Computed values

1. NiPd$_2$Si$_2$ (space group P3m1): r2SCAN ΔH$_f$ -0.09 eV atom⁻¹
2. MoSnS$_3$Se (space group C2/m): rev-vdW-DF2 ΔH$_f$ -0.41 eV atom⁻¹
3. GaCoMnTi (space group F$\bar{4}$3m): PBEsol ΔH$_f$ -0.40 eV atom⁻¹
4. Sn$_2$AuSb$_3$ (space group Cm), ordered, space group Cm: r2SCAN ΔH$_f$ 0.01 eV atom⁻¹
5. SnHfS2Se2 (space group C2/m): r²SCAN+D3(BJ) ΔH$_f$ -1.07 eV atom⁻¹
6. PuS (space group P63/mmc), started as wurtzite: SOGGA ΔH$_f$ -1.55 eV atom⁻¹; vs expt.: PuS (Fm-3m): formation enthalpy = -105 kcal/mol, or -2.2766 eV/atom (298 K)
7. ordered Sn$_{2.5}$Ge$_{0.5}$C$_2$ (space group Cm): r2SCAN ΔH$_f$ 0.79 eV atom⁻¹
8. Rh$_3$PtCo$_4$ (space group R3m): r2SCAN (remark: doubtful) ΔH$_f$ 0.03 eV atom⁻¹
9. Ca3Ta2O3Te4 (space group P63): HSE06 ΔH$_f$ -1.81 eV atom⁻¹
10. HfSn2S4Se2 (space group C2/m): PET-MAD-S 1.6+D3(BJ) (machine-learned potential) ΔH$_f$ -0.91 eV atom⁻¹
11. BiSn$_2$Au$_4$Sb (space group I$\bar{4}$m2): PBEsol ΔH$_f$ -0.10 eV atom⁻¹
12. Cu3ClI2 (space group Imm2): PET-MAD-S 1.6 (machine-learned potential) ΔH$_f$ -0.38 eV atom⁻¹
13. Co$_3$Fe$_2$Ge (space group P$\bar{3}$m1): LDA ΔH$_f$ -0.11 eV atom⁻¹
14. Mg$_2$SrF$_6$ (space group C2/m): SevenNet-0 (machine-learned potential) ΔH$_f$ -3.62 eV atom⁻¹
15. NiRbCsC$_2$ (space group P$\bar{6}$m2): PBEsol ΔH$_f$ 0.16 eV atom⁻¹
16. HfSrN$_2$O$_8$ (space group P$\bar{3}$): WC (remark: doubtful: it includes the strain energy of another functional's geometry) ΔH$_f$ -1.40 eV atom⁻¹
17. Fe$_3$Co$_5$ (space group Pmmm): PET-OMat-S (machine-learned potential) ΔH$_f$ -0.02 eV atom⁻¹
18. Ni$_4$Hf$_8$As$_3$P (space group Cm): PET-OMat-S (machine-learned potential) ΔH$_f$ -0.83 eV atom⁻¹
19. Ag$_2$O (space group P4$_2$/mnm): LDA (remark: doubtful: it includes the strain energy of another functional's geometry) ΔH$_f$ -0.11 eV atom⁻¹; vs expt.: Ag2O (cubic, Pn-3m): formation enthalpy = -7.2 kcal/mol, or -0.104 eV/atom (298 K)
20. PbZnCu$_2$Se$_3$Te (space group Cm): SevenNet-l3i5 (machine-learned potential) ΔH$_f$ -0.29 eV atom⁻¹
21. ZnLu$_2$Si$_2$ (space group Immm): HSE06 (remark: doubtful: it includes the strain energy of another functional's geometry) ΔH$_f$ -0.64 eV atom⁻¹
22. Ca2SiTe4 (space group Imma), Imma order with 46% unlike pairs: r²SCAN-L (remark: doubtful: it includes the strain energy of another functional's geometry) ΔH$_f$ -0.72 eV atom⁻¹
23. Ta7Ir (space group Im-3m): HSE06 ΔH$_f$ -0.25 eV atom⁻¹
24. ordered RuIn$_{0.2}$Al$_{0.8}$ (space group P4/mmm): MS0 (remark: doubtful: it includes the strain energy of another functional's geometry) ΔH$_f$ -0.57 eV atom⁻¹